[GGA-PBEsol] FePt2 [I4/mmm], (001) surface, 11.3 Å film: net magnetization = 1.3 Bohr magnetons per atom
[r²SCAN] C5 Hf4 Ti1, (100) thin film, about 7 Å thick ({310} on the underlying cubic axes): work function Φ = 3.6 eV
[MS1] Cd2 Cl6 Mg1, neutral missing Cl atom (v_Cl) (next to 1 Cd and 2 Mg) in a sheet, 27-atom cell (remark: doubtful): ionization potential = 5.2 eV
[HSE] In3 S6 Sb1 [No. 11], (0 1 0) face, 7.7 Å film: theoretical E_gap = 2.8 eV